| formula | symmetry | system | functional | remark | result |
|---|---|---|---|---|---|
| Co3PdNi2 | P3m1 | (11-20) surface, 7.6 Å film | SOGGA | - | net magnetization 1.17 μB/atom |
| SbAsTe3 | Pnma | 2D form, 2 ML | sX-LDA | - | VBM depth below vacuum 5.14 eV |
| Cu4InGaAl2S8 | Amm2 | - | SCAN | doubtful: it includes the strain energy of another functional's geometry | excess enthalpy over a mechanical mixture of I-42m Cu2InAlS4 and I-42m Cu2GaAlS4 5.334 meV atom⁻¹ |
| In4Al3P5Sb2 | Cm | - | PBEsol | - | polycrystalline shear modulus in the Voigt-Reuss-Hill approximation 32.42 GPa; aggregate Young's modulus Y (VRH) 83.29 GPa; Poisson's ratio (Hill) 0.284; Vickers hardness predicted by an empirical model 4.896 GPa |
| HfZrCN(100) | I-4m2 | 4.6 Å thick film | r2SCAN+SOC | doubtful: it includes the strain energy of another functional's geometry | surface energy per unit area 1.80 J/m2 |
| WCuAl(0001) | P3_112 | 10.6 Å thick film | HISS | doubtful: it includes the strain energy of another functional's geometry | surface energy per unit area 1.91 J/m2 |
| CsTaSBr4(100) | C2 | 5.6 Å thick film | SCAN+rVV10 | - | VBM depth below vacuum 6.93 eV |
| SrIr5Zn7 | C2 | neutral Ir vacancy (next to 4 Ir and 6 Zn), 26-atom cell, from the pure elements | vdW-DF | doubtful: it includes the strain energy of another functional's geometry | defect formation enthalpy ΔH_f 1.26 eV |
| Sc3CoAg2(010) | Cmmm | 13.7 Å thick film | HSE06 | doubtful: it includes the strain energy of another functional's geometry | surface energy per unit area 1.37 J/m2 |
| ordered Hf0.2Zr0.8Co | P4/mmm | substitutional Sc impurity at the Zr site (Sc_Zr) (site 1 of 2), sublattice concentration 1/16 | PBEsol | doubtful | M_tot per cell 12.61 μ_B; largest local spin magnetic moment μ_spin 0.797 μ_B |
| LaYLu2O6 | Pmn2_1 | - | HSE06 | - | calculated bandgap energy 6.41 eV |
| ordered Hf0.75Zr0.25C(110) | P4/mmm | 11.6 Å thick film | SevenNet-l3i5 (machine-learned potential) | - | surface energy per unit area 1.92 J/m2 |
| BeCdZn2S4 | R3m | P substituting for S (next to 1 Be and 3 Zn), 1 in 16 | PBEsol | - | ΔE_sub 2.43 eV |
| FrLi2As | - | (010) surface slab, approximately 14 Å thick, indexed in the ordered unit cell, with Na on the outermost Li sites | HSE06 | - | VBM depth below vacuum 2.10 eV |
| TiPd | P4/mmm | substitutional Cu impurity at the Pd site (Cu_Pd), sublattice concentration 1/16 | HSE06 | - | mean density of states in a window of roughly ±0.4 eV centred on E_F 0.896 states/eV per atom |
| Sr2Ag2In(010) | C2/c | 12.2 Å thick film | HSE06 | doubtful: it includes the strain energy of another functional's geometry | surface energy per unit area 0.69 J/m2 |
| MgNi(10-10) | P6_3/mmc | 12.9 Å thick film | HSE06 | - | mean density of states in a window of roughly ±0.2 eV centred on E_F 0.389 states/eV per atom |
| Pt3TeS4Se | - | substitutional P impurity at the S site (P_S) (site 1 of 2) in a sheet, sublattice concentration 1/16 | LDA | doubtful: it includes the strain energy of another functional's geometry | ΔE_sub 1.19 eV |
| Zr2Nb(100) | P4/nmm | 8.3 Å thick film | r²SCAN | - | E_vac − E_F 3.24 eV |
| TiNi2ZnAl4 | I4/mmm | - | optB88-vdW | - | mean density of states in a window of roughly ±0.4 eV centred on E_F 0.426 states/eV per atom |
| Ba2SnBi2 | P4/mbm | neutral H interstitial, 30-atom cell | optB88-vdW | - | mean density of states in a window of roughly ±0.4 eV centred on E_F 0.469 states/eV per atom |
| MnFe4PdNi4 | P4mm | Pt substituting for Fe (site 2 of 4), 12.5% Pt | OFR2 | - | mean density of states in a window of roughly ±0.4 eV centred on E_F 0.733 states/eV per atom; spin polarisation in the vicinity of the Fermi level -45.35 %; M_tot per cell 33 μ_B; largest local spin magnetic moment μ_spin 3.589 μ_B |
| Cd4Zn3Te7 | R3m | substitutional Tl impurity at the Cd site (Tl_Cd) (site 1 of 4), sublattice concentration 1/12 | r2SCAN+D4 | doubtful | M_tot per cell 0.335 μ_B; largest local spin magnetic moment μ_spin 0.059 μ_B |
| ScCuOS | P4/nmm | - | LDA | - | calculated minimum direct band gap 1.349 eV |
| Cu2GeS2Te | Imm2 | (100) surface, 7.8 Å film | PBEsol | - | surface energy per unit area 0.39 J/m2 |
| PdRh2Se4 | Fd-3m | - | PBEsol | - | Poisson's ratio (Hill) 0.407 |
| Sr2CaGa2P4 | P1 | - | LDA | doubtful: it includes the strain energy of another functional's geometry | excess enthalpy over a mechanical mixture of C2/c Sr3Ga2P4 and C2/c Ca3Ga2P4 1.142 meV atom⁻¹ |
| alpha-BaHfP2O8 | - | - | mBEEF | doubtful: it includes the strain energy of another functional's geometry | E_f -3.23 eV per atom |
| Na2PtS2(010) | Immm | 16.5 Å thick film | HSE06 | - | calculated bandgap energy 0.97 eV |
| Nb2MoRu | Fm-3m | - | HSE06 | - | mean density of states in a window of roughly ±0.4 eV centred on E_F 0.292 states/eV per atom |
| TiAu2 | I4/mmm | substitutional Mg impurity at the Au site (Mg_Au), with 5.56% magnesium | OFR2 | - | mean density of states in a window of roughly ±0.4 eV centred on E_F 0.607 states/eV per atom; spin polarisation in the vicinity of the Fermi level 41.13 %; M_tot per cell 4.726 μ_B; largest local spin magnetic moment μ_spin 0.444 μ_B |
| AlB2-type ScB2 | P6/mmm | substitutional Ba impurity at the Sc site (Ba_Sc), sublattice concentration 1/8 | r²SCAN | - | mean density of states in a window of roughly ±0.4 eV centred on E_F 0.315 states/eV per atom |